DFT results

compound & case & method & remark & ¹⁷O C_Q [MHz] \\
\hline
InGaZnO4 (amorphous, low density, 5.53 g/cm³) & O atom (bonded to 1 In, 1 Ga and 2 Zn; 3.81 Å from the defect) at interstitial H (charge -1; as a hydroxyl; nearest metals Zn at 2.4 Å, Zn at 2.5 Å, Zn at 2.7 Å, In at 3.2 Å and Ga at 3.3 Å) & LAK on r2SCAN geometries & such values missed their lab check; a learned potential made the glass; it may ionize in a larger cell; metals trap two of the electrons, and in HSE06 such forms are almost never as stable as charge +1; includes a lasting rearrangement of the glass & -2.37 \\